DFT results

Formula & Symmetry & Case & Functional & Remark & D(E) averaged from about 0.2 eV below to about 0.2 eV above E$_F$ [states/eV per atom] \\
\hline
AgCuSn & I4/mmm, #139 & (100) slab, 4.1 Å slab & r²SCAN & doubtful: the cells may differ in a second way, such as a distortion that only some of them made, so their differences needn't come from the stated change & 0.482 \\
Mo$_2$CoB$_2$ & Immm, #71 & (100) slab, 9.4 Å slab & PBEsol & - & 0.599 \\